First-principles data

Ag₂SrSi₂ (space group I4/mmm) ((001) in-plane biaxial strain of +1%) was studied in PET-OMAD-S (machine-learned potential) (remark: without LO-TO splitting), where its highest-frequency Γ mode without LO–TO splitting equals 414 1/cm.
HfMg₂GeO₆ (space group R3) was studied in MACE-MPA-0 (machine-learned potential) (remark: without LO-TO splitting), where its highest-frequency Γ mode without LO–TO splitting equals 666 1/cm.
PdGe (space group P6₃/mmc) was studied in r2SCAN meta-GGA (remark: without LO-TO splitting), where its highest-frequency Γ mode without LO–TO splitting equals 187 1/cm.
Within PET-OMAD-S (machine-learned potential), CdRuPBi (space group R3m) (remark: without LO-TO splitting) is found to have a highest-frequency Γ mode without LO–TO splitting of 415 1/cm.
Within PET-OMat-S (machine-learned potential), AuCu3-type In₃Sc (space group Pm3̄m) (uniaxial [111] strain of -3.6%) (remark: without LO-TO splitting) is found to have a highest-frequency Γ mode without LO–TO splitting of 193 1/cm.
TiHf₂Mg (space group Pmm2) was studied in SevenNet-0 (machine-learned potential) (remark: without LO-TO splitting), where its highest-frequency Γ mode without LO–TO splitting equals 211 1/cm.
InGa2Sb2As (space group Imm2) was studied in PET-MAD-S 1.6 (machine-learned potential) (remark: without LO-TO splitting), where its highest-frequency Γ mode without LO–TO splitting equals 229 1/cm.
L12 Pt₃Ni (space group Pm3̄m) was studied in CHGNet 0.3.0 (machine-learned potential) (remark: not the ground state; without LO-TO splitting), where its highest-frequency Γ mode without LO–TO splitting equals 162 1/cm.